## SrCuIn₂ (space group Cmcm, No. 63)
r2SCAN results
elastic constant (C11): 90.7 GPa
elastic constant (C12): 37.2 GPa
elastic constant (C13): 40.0 GPa
elastic constant (C22): 61.9 GPa
elastic constant (C23): 15.7 GPa
elastic constant (C33): 94.7 GPa

## RhPd2PtGa2 (space group Pmc21)
r2SCAN results
colour CIELAB (L*): 82
colour CIELAB (a*): 2
colour CIELAB (b*): 6
colour CIELAB (C*): 6